Simulation summary

At the SevenNet-l3i5+D3(BJ) (machine-learned potential) level, InGa3Se3S in P3m1 (+1.2% biaxial strain in the (0001) plane) shows a strain energy of 2.270 meV atom⁻¹ and an average in-plane stress (σxx + σyy)/2 (tensile > 0) of 1.183 GPa.
At the PET-OMAD-S (machine-learned potential) level, Ruddlesden-Popper barium orthoplumbate in I4/mmm (+1.8% shear strain between [001] and [110]) shows a strain energy of 0.643 meV atom⁻¹ and a τ of 0.664 GPa.
At the r2SCAN meta-GGA level, Pb3Zr2TiO9 in Amm2 (-4.5% biaxial strain in the (100) plane, other dimensions held) shows a strain energy of 61.82 meV atom⁻¹ and an average in-plane stress (σxx + σyy)/2 (tensile > 0) of -18.03 GPa.
At the PET-OMAD-S (machine-learned potential) level, Hf2ZrTiN4 in Cmmm (+1.8% shear strain between [001] and [010]) shows a strain energy of 1.186 meV atom⁻¹ and a τ of 1.923 GPa.